NaSbTe2 (space group R-3m), (10-14) surface by r²SCAN+rVV10 => surface energy γ 0.32 J/m²
CoNi5 (space group #123) by r2SCAN => net spin moment 0.91 μB per atom
Mg3Pt5Be (space group P-62m) by r2SCAN => calculated VBM–CBM gap 0.00 eV
CaCo3As8O16 (space group #117) by r²SCAN+U => mass density 4.28 g/cm^3, decomposition energy ΔEd (compound minus competing phases) 31 meV/atom